* amorphous oxide of In and Ga in the atomic ratio 1:2, Ga atom (bonded to 4 O; 2.52 Å from the defect) at interstitial H (charge +1; as a hydroxyl; nearest metals Ga at 2.5 Å, Ga at 2.6 Å, Ga at 2.8 Å, Ga at 2.9 Å and In at 3.1 Å): r²SCAN (remark: not checked against measurements; a learned potential made the glass; includes a lasting rearrangement of the glass; without the cell's charged background, about 0.2 eV higher per unit of positive charge; with the core hole its sign may differ) initial-state Ga 1s core-level binding energy shift relative to the Ga average in the defect-free film 0.12 eV, change in the atom's initial-state Ga 1s binding energy on introducing the defect -0.03 eV
* amorphous oxide of In and Ga in the atomic ratio 1:5, Ga atom (bonded to 5 O; 3.48 Å from the defect) at an O vacancy (charge 0; the missing O was bonded to 1 In and 2 Ga; nearest metals Ga at 1.6 Å, Ga at 2.1 Å, In at 2.2 Å, Ga at 3.0 Å and Ga at 3.3 Å): r²SCAN (remark: not checked against measurements; a learned potential made the glass; with the core hole its sign may differ) initial-state Ga 1s core-level binding energy shift relative to the Ga average in the defect-free film 0.21 eV, change in the atom's initial-state Ga 1s binding energy on introducing the defect 0.00 eV